When Ge incorporated on the Cd sublattice in cubic cadmium telluride (charge +2, atom: Cd with 4 Te at 2.81 to 2.98 Å, 4.7 Å from the defect) is calculated with r2SCAN ΔSCF (remark: such values missed their lab check, which had only other elements), the change in cadmium 3d binding energy from its perfect-crystal value is 0.57 eV, the initial-state term of ΔEB(Cd 3d) (defective minus perfect crystal) is 0.58 eV and the screening contribution to the Cd 3d binding-energy shift with respect to the pristine crystal is -0.01 eV.